Computed values

According to evGW0@r2SCAN, GaAlNAs (Cc) (on the lattice of GaAlNP) has a calculated minimum direct band gap of 2.193 eV.

According to DFT-r2SCAN, orthorhombic ordered Hf0.5Ti0.5WO4 (Cmmm) has a K0 of 269 GPa.

According to GFN1-xTB (tight binding), trigonal Sn3Ge8Pb (P3m1) has an elastic modulus C44 of 20.01 GPa, a Poisson's ratio from the Hill-averaged bulk and shear moduli of 0.348, a longitudinal wave speed cL in a polycrystal of 3.953 km s⁻¹, a shear sound speed (polycrystalline) of 1.906 km s⁻¹ and a Debye temperature from elastic constants of 211.4 K.

According to DFT-r2SCAN, cubic SrLaCuIn (F-43m) (on the lattice of SrLaAuIn) has a density of states N(E) averaged over approximately EF ± 0.2 eV of 0.720 states/eV per atom, a mean carrier speed at the Fermi energy of 4.198 10⁵ m/s, an isotropically averaged Drude plasma energy of 4.028 eV and a direction-averaged ρλ of 15.77 10⁻¹⁶ Ω m².

At the DFT-PBEsol level, orthorhombic Al3SnCu2 (Fmm2) shows a longitudinal wave speed cL in a polycrystal of 5.480 km s⁻¹, a shear sound speed (polycrystalline) of 3.042 km s⁻¹ and a Debye temperature from elastic constants of 402.0 K.

According to r2SCAN+D3(BJ), rhombohedral RaSnF6 (R-3) has a mean atomic volume of 15 A^3/atom.

At the HSE06+BSE level, cubic SrTiF6 (Fm-3m) (on the lattice of SrGeF6) shows a ground-state direct-exciton binding energy of 3.915 eV, a spectral position of the lowest-energy bright exciton of 4.590 eV and a refractive index at 589 nm including excitonic effects of 1.538.

According to DFT (LDA), orthorhombic Al2In2BiAsSb2 (Fmm2) (remark: doubtful: the gap is so narrow that the bands may be inverted) has an electron effective mass m* of 0.02 m_0.

At the MACE-MPA-0 (machine-learned potential) level, cubic TiMn2Ga (Fm-3m) (-1.2% biaxial strain in the (001) plane) shows a mean atomic volume of 13 A^3/atom.

At the DFT-PBEsol level, monoclinic Fe4CoNi (P2/m) (remark: doubtful: the cell and its end members may not have kept one structure) shows a mixing enthalpy with respect to I4/mmm Fe2Co and I4/mmm Fe2Ni of 7.153 meV/atom.

At the DFT-HSE06 level, orthorhombic MgSe2 (Pnnm) (on the lattice of MgTe2) shows a calculated band gap Eg of 1.5 eV.

According to PET-OMat-S (machine-learned potential), monoclinic MoMn5 (C2/m) has an enthalpy of formation of 0.1 eV/atom.